| Formula | Symmetry | System | Functional | Remark | Result |
|---|---|---|---|---|---|
| LaTa3O9 | Pnma, orthorhombic | La_Ta defect, 8d site (0.22, 0.0, 0.28), growth conditions most favorable to the defect | r²SCAN with HSE06 band edges | - | formation energy with Fermi level in mid gap 2.61 eV |
| HfO2 | Pca21 | Mg on Hf's site next to interstitial H | r2SCAN | the host may rearrange around Mg_Hf–H_i(+1); the host may rearrange around Mg_Hf(0) | binding energy (positive if they attract) (Mg_Hf(0) + H_i(+1) → Mg_Hf–H_i(+1)) 0.66 eV |
| LiNbO3-type MgTiO3 | R3c, rhombohedral | N_O defect | r²SCAN with HSE06 band edges | - | unpaired electrons (charge +3) 0.00; unpaired electrons (charge +2) 1; unpaired electrons (charge +1) 0.00; unpaired electrons (charge 0) 1; unpaired electrons (charge -1) 0.00 |
| BeCdSn2P4(101) slab | I-4, tetragonal | terminated by a half layer of Cd over P | r2SCAN | - | mean surface energy 0.92 J/m²; mean tensile surface stress averaged over directions 1.2 N/m |
| Sn0.111Hf0.889Se2 | P-3m1 | random alloy | r²SCAN+rVV10 | - | mean nearest neighbour distances (Sn–Se) 2.71 Å; mean nearest neighbour distances (Hf–Se) 2.67 Å |
| Rb2YScTe4 | P2/m, monoclinic | V_Te defect, Wyck. 2n, x/a = 0.28, y/b = 0.5, z/c = 0.31 | r²SCAN+rVV10 with HSE06 band edges | further charges may be stable | emission width at 300 K (hole capture at charge +1) 0.30 eV |
| orthorhombic MgSiO3 perovskite(010) slab | - | terminated by MgO over O, from the bulk band edges | HSE06 | - | ionization energy 6.47 eV |
| YAP (YAlO3) | - | N_O defect, Wyckoff position 8d at (0.21, 0.54, 0.71) | r²SCAN with HSE06 band edges | further charges may be stable | unpaired electrons (charge +3) 0.00; unpaired electrons (charge +1) 2; unpaired electrons (charge 0) 1; unpaired electrons (charge -1) 0.00 |
| KScO2 | R-3m, rhombohedral | V_K defect | r²SCAN with HSE06 band edges | further charges may be stable | transition level above valence band (0/-1) 0.80 eV; transition level below conduction band (0/-1) 4.57 eV |
| Al5C3N | P63/mmc | (10-10) surface, ending in Al3C2 over Al4C2N2 | r2SCAN | - | filled surface states above valence top 0.63 eV; tensile surface stress averaged over directions 0.2 N/m |
| InAl3N4 | Cm, monoclinic | Sn_In defect, in equilibrium with the competing phases the host would decompose into | r²SCAN with HSE06 band edges | further charges may be stable | formation energy with Fermi level at valence band top (charge +1) -1.87 eV |
| monoclinic SrC2 | - | neutral V_C defect, at the C-rich extreme | r2SCAN | - | unrelaxed formation energy 3.43 eV; change of net moment 2 μB |